MEAM (force field) run on MoPt (Pmma) finished: volume = 14.8 Å³ per atom
r²SCAN run on (010)-oriented RbInBr4 surface (No. 14), t_film = 7.2 Å finished: calculated energy band gap = 3.21 eV
PBE run on Ge3Si11 (No. 44), B substitutional on Si (B_Si) (site 4 of 11), 9.09% B doping finished: calculated energy gap between occupied and unoccupied states = 0.000 eV
PET-MAD-S 1.6 (machine-learned potential) run on Th3Rh3Al2Ga (Amm2) finished: bulk modulus B0 = 110 GPa
SevenNet-0+D3(BJ) (machine-learned potential) run on vacancy-ordered double perovskite cesium platinum iodide finished: ΔEf = -1.15 eV atom⁻¹
PBE run on (10-10)-oriented Mg3Cd3S3Te2Se surface (No. 157), t_film = 19.5 Å finished: ionization potential = 5.87 eV
MACE-MPA-0 (machine-learned potential) run on Mg6TeSeO12 (R-3) finished: Debye temperature (elastic) = 619.5 K
PBE0 run on Cd3Ga2O6 (Cm), neutral O vacancy (site 2 of 6), 33-atom cell finished: calculated widest DOS gap near the Fermi level EF = 2.217 eV, calculated energy gap between occupied and unoccupied states = 2.217 eV
r2SCAN+D3(BJ) run on TiBr2Cl2 (C2) finished: alloy formation enthalpy from the C2/c parent compounds TiCl4 and TiBr4 = 3.404 meV/atom
PBEsol+D3 run on Ga4Al2As5P (P1) finished: hole eff. mass (directional harmonic avg.) = 0.193 m_0, alloy formation enthalpy from the Cc parent compounds Ga2AlP3 and Ga2AlAs3 = 3.309 meV/atom
PBE run on TaNbN2 (Imm2), (100) surface, 8.8 Å film (remark: doubtful: it includes the strain energy of another functional's geometry) finished: γ_surf = 3.17 J m-2
MACE-MPA-0 (machine-learned potential) run on (110)-oriented α-copper indium diselenide surface, t_film = 6.1 Å finished: γ_surf = 0.33 J m-2
r²SCAN run on Cd3SSe2 (No. 8), Br substitutional on Se (Br_Se) (site 2 of 4), 8.33% Br doping finished: a-axis length = 15.90 angstrom, lattice parameter b = 4.296 angstrom, unit-cell edge length c = 10.26 angstrom, average bond length at the dopant site (4 nearest neighbors) = 2.898 angstrom, change in average atomic volume = 1.766 %
PBE run on Ba3C (No. 193), Zr substitutional on Ba (Zr_Ba), 16.7% Zr doping finished: unit-cell edge length c = 6.929 angstrom, average bond length at the dopant site (2 nearest neighbors) = 2.083 angstrom, change in average atomic volume = -11.18 %
revPBE run on ordered Hf0.5Ti0.5Si, thin film exposing the (100) face, thickness: approx. 7 Å, indexing: ordered cell, substitution: Ta for outermost Ti finished: work function φ = 3.57 eV
PBE+D3 run on (11-20)-oriented CdZn2Te3 surface (No. 156), t_film = 8.7 Å finished: electron affinity = 3.34 eV
r²SCAN run on AlB2-type titanium diboride, W substitutional on Ti (W_Ti), substituted fraction x = 1/8 finished: substitutional energy = 2.40 eV
MACE-MPA-0 (machine-learned potential) run on ordered ZnGe0.5Si0.5N2 (No. 7) finished: GH = 100.8 GPa, isotropic Young's modulus in the Voigt–Reuss–Hill (VRH) scheme = 254.9 GPa
LDA run on Ba2ZrTiO6 (Fm-3m), neutral Ti vacancy, 40-atom cell finished: avg. 1NN radial relaxation around the defect (+ outward, − inward) = 0.108 angstrom, maximum host-atom displacement Δr_max = 0.108 angstrom
PBE0@PBE run on (100)-oriented CsCNS surface (No. 62), t_film = 11.9 Å finished: calculated minimum direct energy gap = 5.893 eV
PBEsol run on RuNiGeSi (P21) (remark: without LO-TO splitting) finished: ω_max(Γ) = 376 1/cm
MACE-MPA-0 (machine-learned potential) run on (10-10)-oriented PtNiTe2 surface (No. 164), t_film = 10.8 Å finished: γ_surf = 0.29 J m-2
HSE06@PBE run on Y2O3 (R-3c), (0001) surface, 5.1 Å film finished: calculated minimum direct energy gap = 3.853 eV [observed: bulk Y2O3 (Ia-3): band gap = 5.6 eV (approximate)]
r²SCAN run on 1T-SnSe2 (P-3m1) finished: electron effective mass = 0.27 m_0 [observed: electron mass = 0.4 m_e (single crystal, effective mass, n-type, uncertainty 0.2)]
PET-OMat-S (machine-learned potential) run on TaSi2C2Sn (P3m1), (11-20) surface, 6.2 Å film finished: γ_surf = 1.54 J m-2
PBEsol run on moganite (silica) (No. 15), N substitutional on O (N_O) (site 2 of 3), 4.17% N doping finished: a-axis length = 13.90 angstrom, lattice parameter b = 4.941 angstrom, unit-cell edge length c = 8.796 angstrom, average bond length at the dopant site (2 nearest neighbors) = 1.708 angstrom, change in average atomic volume = 0.406 %
PET-OMat-S (machine-learned potential) run on KNa2Cl3 (No. 71) finished: wavenumber of the lowest-lying optical phonon at the Brillouin zone centre (negative if imaginary) = 61.84 1/cm
PBEsol run on TiSeS, nanosheet (remark: doubtful: it includes the strain energy of another functional's geometry) finished: mixing energy relative to isostructural TiS2 and TiSe2 sheets = -8.507 meV/atom
PBE run on AlGa3Sb4 (P-43m) finished: volume = 30.1 Å³ per atom
r²SCAN run on GaAlSb2 (Pm), neutral Sb-on-Ga antisite (site 2 of 3), 24-atom cell, from the pure elements (remark: doubtful) finished: formation energy = 2.03 eV
PBE run on (100)-oriented ordered Mg0.5Zn0.5F2 surface (No. 113), t_film = 4.7 Å finished: electron affinity = 4.15 eV
PBE run on (110)-oriented full-Heusler Co2FeAl surface, t_film = 4.0 Å (remark: doubtful: it includes the strain energy of another functional's geometry) finished: γ_surf = 2.24 J m-2